- argutite (GeO₂), Pb atom occupying a Ge lattice site (Pb_{Ge}): DD-RSH-CAM (remark: this charge state isn't settled) distance from the Pb atom to its nearest neighbour, O (charge +2) 1.95 Å, displacement of the Pb atom from the lattice site (charge +2) 0.47 Å